First-principles data

## Sr2RuRhGe2 in P-4m2, neutral Ru vacancy, 24-atom cell, from the pure elements
r²SCAN results
defect formation energy: 1.13 eV

## YZnNiGe2 in I-4m2, (100) surface, slab thickness = 8.0 Å
HISS results
remark: doubtful: it includes the strain energy of another functional's geometry
surface energy per unit area: 1.48 J m⁻²

## Heusler ScAu2Al, (110) surface, slab thickness = 4.6 Å
HSE06 results
work function Φ: 4.04 eV

## Rb4AlIn3Bi4H4 in P3m1
MACE-MPA-0 (machine-learned potential) results
elastic stiffness c44: 10.97 GPa
maximum phonon frequency at Γ (simulation cell): 1473 cm⁻¹
RbInBiH–RbAlBiH mixing energy (P3m1 endmembers as reference): 2.814 meV atom⁻¹
Voigt-Reuss-Hill Poisson ratio ν_VRH: 0.295
polycrystalline longitudinal sound velocity: 2.496 km/s
polycrystalline shear wave velocity: 1.347 km/s

## KNaZnSe2, slab cut parallel to the (001) plane, ≈8-Å-thick layer with the outermost Se substituted by O, indices in the ordered crystal's lattice basis
GGA-PBEsol results
⟨d_NN⟩: 2.298 Å
thickness between the outermost atoms: 5.239 Å
separation between a replacement atom and the closest atom in the rest of the thin film: 1.813 Å

## LaCoIn5 in P4/mmm, neutral La-on-In antisite (12-fold site), 28-atom simulation cell
OFR2 results
D(E) averaged from about 0.4 eV below to about 0.4 eV above E_F: 0.604 states/eV per atom

## Sr3GeO in Imma, Si substituting for Ge, on 1 of 8 sublattice sites
LDA results
calculated HOMO-LUMO gap: 0.070 eV

## ilmenite-type CdSnO3, C substituting for O, on 1 of 24 sublattice sites
GGA-PBEsol results
total magnetic moment per cell: 2 μB
maximum local spin moment: 0.964 μB

## Ti2TaSi5Ge in P1
OFR2 results
D(E) averaged from about 0.4 eV below to about 0.4 eV above E_F: 0.315 states/eV per atom

## SrBi2TiO6 in R3, Ge substituting for Bi (6-fold site), on 1 of 6 sublattice sites
GGA-PBEsol results
total magnetic moment per cell: 0.999 μB
maximum local spin moment: 0.168 μB

## Au3In, (001) film, about 10 Å thick, with Sn for the outermost In
GGA-PBEsol results
remark: doubtful
D(E) averaged from about 0.2 eV below to about 0.2 eV above E_F: 0.284 states/eV per atom

## ordered CdS0.25Te0.75 in Pmm2, Ga substituting for Cd (next to 4 Te), on 1 of 16 sublattice sites
r²SCAN results
calculated largest energy gap near the Fermi level: 0.874 eV
calculated HOMO-LUMO gap: 0.000 eV

## Zr5ZnPb3 in P63/mcm
r²SCAN results
formation energy: -0.45 eV atom⁻¹

## Au5Cu4 in I4/mmm, (001) surface, 3.6 Å film
HSE06 results
remark: doubtful: it includes the strain energy of another functional's geometry
surface energy per unit area: 1.20 J m⁻²

## SrHOCl in P6_3mc, (11-20) surface, slab thickness = 8.2 Å
r2SCAN+D4 results
valence band maximum below the vacuum level: 6.22 eV

## Hg3S2Se in Cm, In substituting for Hg (next to 3 S and 1 Se), on 1 of 18 sublattice sites
r²SCAN results
unit-cell parameter a: 7.405 Å
unit cell dimension b: 12.84 Å
unit-cell parameter c: 6.915 Å
average distance from the dopant site to its 4 nearest neighbors: 2.535 Å
atomic volume change ΔΩ/Ω_0: 0.717 %

## Ir2Co2NiAl5 in P2/m, (110) surface, slab thickness = 10.6 Å
GGA-PBEsol results
calculated electronic band gap: 0.00 eV

## SrCaPtAl in R3m, (11-20) surface, 12.9 Å film
r²SCAN results
D(E) averaged from about 0.2 eV below to about 0.2 eV above E_F: 0.784 states/eV per atom

## BaLa8Ir4 in P-1
GGA-PBEsol results
D(E) averaged from about 0.4 eV below to about 0.4 eV above E_F: 0.901 states/eV per atom

## stannite Cu2ZnSiTe4 in I-42m, Sb substituting for Te, on 1 of 16 sublattice sites
MS-PBEl results
remark: doubtful: it includes the strain energy of another functional's geometry
substitutional energy: 0.77 eV

## Co2AlSi2 in P-3m1, Re substituting for Co, on 1 of 12 sublattice sites
LDA results
D(E) averaged from about 0.4 eV below to about 0.4 eV above E_F: 0.402 states/eV per atom

## RbK2SnSb3 in Cm
GGA-PBEsol results
shortest interatomic distance: 2.869 Å

## Ni4AlGe in Pmc2_1, In substituting for Al, on 1 of 4 sublattice sites
r²SCAN results
substitutional energy: 1.65 eV

## MoAl5 in P6_322, Mn substituting for Al (site 1 of 3), on 1 of 30 sublattice sites
GGA-PBEsol results
unit-cell parameter a: 4.882 Å
unit-cell parameter c: 8.771 Å
average distance from the dopant site to its 12 nearest neighbors: 2.766 Å
atomic volume change ΔΩ/Ω_0: -0.431 %

## Ca2Pt4GaSn3 in P-4m2, neutral vacant Ca site, supercell size: 30 atoms, reference: pure elements
PET-OMat-S (machine-learned potential) results
defect formation energy: 2.85 eV

## MgY5Sc4 in P4/mmm, (110) surface, slab thickness = 9.7 Å
r²SCAN results
remark: doubtful: it includes the strain energy of another functional's geometry
surface energy per unit area: 1.09 J m⁻²

## RhCoCuAl3 in Amm2, (010) surface, 4.1 Å film
r²SCAN results
surface energy per unit area: 1.78 J m⁻²

## YCuO3 in Pnma, Ba substituting for Y, on 1 of 8 sublattice sites
PET-OMat-S+D3(BJ) (machine-learned potential) results
substitutional energy: 4.81 eV

## PdZn7 in Fm-3m, neutral vacant Zn site (next to 2 Pd and 10 Zn), 32-atom simulation cell
HSE06 results
D(E) averaged from about 0.4 eV below to about 0.4 eV above E_F: 0.203 states/eV per atom

## HfSiC2 in Pmc21, (010) surface, 12.4 Å film
HSE06 results
surface energy per unit area: 2.19 J m⁻²

## Ca5CoO6 in C2/m, neutral interstitial Ca, 36-atom simulation cell
HSE06 results
calculated HOMO-LUMO gap: 2.484 eV
total magnetic moment per cell: 7 μB
maximum local spin moment: 2.723 μB

## AgS2TaO7 in Cmcm
MACE-MPA-0+D3(BJ) (machine-learned potential) results
volume: 14.4 Å3/atom